Calculated properties

At the GW (G₀W₀@HSE06) level, calcite calcium carbonate (+2.25% biaxial strain in the (10-10) plane) shows a calculated E_g (direct) of 8.882 eV.